r2SCAN gives Gd2 O15 W4 (space group P21/c, #14) a ρ of 6.24 g/cc, an energy relative to the most stable decomposition products of 24 meV atom⁻¹ and an atomization energy per atom of 6.64 eV per atom.
r²SCAN+U gives A-site-ordered perovskite SrCu3Sn4O12 a Γ_4ph/Γ_total of heat-carrying phonons at 300 K (r2SCAN+U, BTE) of 6.1 %.
r2SCAN gives Hf1 Mg2 Zr2 (space group I4/mmm, #139) an enthalpy of formation of -0.03 eV per atom.
r²SCAN's bands fitted to HSE06's (with spin-orbit coupling) gives As7 Ga8 Sb1 (space group F-43m, #216) an Eg used (HSE06+SOC) of 0.83 eV.
r²SCAN+rVV10 predicts that Cu1 In1 Mg2 Se4 (space group I-42m, #121) has an enthalpy of formation of -0.97 eV per atom.
r2SCAN gives F1 La1 Te1 (space group P63/mmc, #194) a volume of 24.3 Å3/atom.
r²SCAN with the gap of HSE06, with independent particles gives Al1 Ge1 O3 (space group P-31m, #162) an imaginary refractive index k of the film at 365 nm of 0.00 and a n_film(365 nm) of 1.87.
r²SCAN, with independent particles predicts that Ge1 Ni2 Zn3 (space group Fd-3m, #227) has an imaginary refractive index k of the film at 248 nm of 2.63 and a n_film(248 nm) of 1.70.
r2SCAN predicts that Pd2 Te1 (space group Cmc21, #36) has an incompressibility of 119 GPa.
r²SCAN+rVV10 predicts that Ag7 S1 Te3 (space group R3m, #160) has an enthalpy of formation of -0.03 eV per atom.
phonons alone in r²SCAN, at 300 K predicts that V4Si2C (space group Pbam) has an electron mean free path λ at 300 K (r2SCAN, with any SOC correction) of 4.1 nm and a ρph(300 K) of 43.44 μΩ·cm.
r2SCAN gives Fe2 Pt5 (space group C2/c, #15) an enthalpy of formation of -0.24 eV per atom.
r²SCAN+rVV10 predicts that In2 Mg1 Te4 (space group I-4, #82) has a calculated minimum direct band gap of 1.66 eV.
HSEsol gives O5 Y2 Zr1 (space group P21/c, #14) an enthalpy of formation of -3.74 eV per atom.
r²SCAN+rVV10 predicts that La1 O6 Rh1 Te1 (space group P-31c, #163) has an enthalpy of formation of -1.96 eV per atom.
r²SCAN+rVV10 predicts that Ag2 Hg1 S1 Se3 Si1 (space group Cm, #8) has an incompressibility of 46 GPa.
r2SCAN gives the (0 0 1) surface plane of Co2 P2 Sm1 (space group I4/mmm, #139) a surface energy σ of 1.40 J m-2.
TASK gives As1 Na1 S2 (space group P21/c, #14) a calculated direct–fundamental bandgap difference (TASK) of 0.07 eV.
rev-vdW-DF2 predicts that Ag1 Cs2 Zn2 (space group R-3m, #166) has a ρ of 4.07 g/cc, an energy relative to the most stable decomposition products of 18 meV atom⁻¹ and a density of states at the Fermi energy of 0.60 per eV per atom.
r²SCANh gives Ag2 Hg1 Se2 Si1 Te2 (space group C2, #5) a volume of 28.6 Å3/atom.
r2SCAN gives the (1 2 1) surface plane of Fe1 Ni4 (space group I4/m, #87) a work function φ of 4.97 eV. When Fe1 Ni4 (Fm-3m) is measured, the work function is 5 eV.
HSE06 predicts that MgVO3 (space group Cmcm) (temperature: 300) (remark: without scattering by spins) has a κph at 300 K along the most thermally conductive direction, from the BTE at the HSE06 level of 16.76 W/(m K), an average isotopically pure lattice thermal conductivity at 300 K (BTE, HSE06) of 15.31 W/(m K), an a-axis lattice thermal conductivity at 300 K (BTE, HSE06) of 16.09 W/(m K), a bb component of the lattice thermal conductivity tensor at 300 K (BTE with HSE06 force constants) of 12.79 W/(m K) and a κL along c at 300 K (HSE06, phonon BTE) of 16.76 W/(m K).
r²SCAN with the coupling to phonons gives La3 N2 S1 (space group P-3m1, #164) a γ (r2SCAN, with SOC correction if any) of 4.18 mJ/(mol K²).
HSE06 gives stannite Cu2CdSiTe4 a total (electronic + ionic) dielectric constant of 10.9.
r²SCAN+U predicts that La1 Mn1 O6 Sb1 Sr1 (space group Pc, #7) has an incompressibility of 143 GPa.
r²SCAN+U predicts that O8 Ti3 Zn2 (space group P63mc, #186) has a net magnetization of 0.00 μ_B/atom.
r2SCAN predicts that the (2 0 1) surface plane of Bi4 Th1 Y3 (space group Cmmm, #65) has a surface energy σ of 0.54 J m-2.
Boltzmann equation in r²SCAN+rVV10 predicts that As1 S2 (space group P21, #4) has a wave-like tunneling fraction of the lattice thermal conductivity at 300 K from the Boltzmann transport equation with r2SCAN of 6.00 %, a κL anisotropy (max/min) at 300 K from the r²SCAN phonon BTE of 1.96, a smallest principal value of the lattice thermal conductivity tensor at 300 K from the Boltzmann transport equation with r²SCAN of 1.21 W/(m K), a mean relative phonon linewidth at 300 K (BTE, r2SCAN) of 1.60 % and a r2SCAN BTE lattice thermal conductivity at 300 K, averaged over x, y and z of 1.69 W/(m K).
Boltzmann equation in r²SCAN predicts that Al2 As1 Cu1 Se2 (space group I-4m2, #119) has a wave-like tunneling fraction of the lattice thermal conductivity at 300 K from the Boltzmann transport equation with r2SCAN of 1.06 %, a κL anisotropy (max/min) at 300 K from the r²SCAN phonon BTE of 2.07, a smallest principal value of the lattice thermal conductivity tensor at 300 K from the Boltzmann transport equation with r²SCAN of 4.77 W/(m K), a mean relative phonon linewidth at 300 K (BTE, r2SCAN) of 1.38 %, a r2SCAN BTE lattice thermal conductivity at 300 K, averaged over x, y and z of 8.18 W/(m K) and an average lattice thermal conductivity at 300 K for a grain size of 20 nm (r2SCAN) of 2.4 W/(m K).
Boltzmann equation in r²SCAN, with Ge's mass set to 47.9 gives Sr3Ge2O7 (space group I4/mmm) (temperature: 300, mass of: Ge, mass: 47.9) an average lattice thermal conductivity at 300 K (BTE, r2SCAN) with the atomic mass of one element changed of 8.20 W/(m K), a maximum directional κL at 300 K from the r2SCAN phonon Boltzmann transport equation with one element's mass modified of 9.61 W/(m K), a lowest directional κL at 300 K (r2SCAN, phonon BTE, mass of one element altered) of 5.37 W/(m K), a lattice thermal conductivity anisotropy κ_max/κ_min at 300 K with one element's mass changed (BTE, r2SCAN) of 1.79, an isotopically pure average lattice thermal conductivity at 300 K (r2SCAN, BTE, one element's mass changed) of 8.24 W/(m K) and an average frequency-normalised phonon broadening at 300 K from Boltzmann transport in r2SCAN with a modified mass for one element of 2.42 %.
r²SCANh gives Ba1 Ge2 O5 (space group Cmce, #64) a volume of 12.2 Å3/atom.
r2SCAN gives Al4 As4 Cd1 Se1 (space group R3m, #160) an EPC constant λ at a p-type doping level of 0.05 holes/atom (r2SCAN) of 0.303, an Allen–Dynes log-average phonon frequency (0.05 holes/atom, r2SCAN) of 18.1 meV, an anisotropic Tc at a doping of 0.05 holes per atom (r2SCAN) of 0.0 K and a superconducting critical temperature Tc at a hole concentration of 0.05 per atom in r2SCAN of 0.0 K.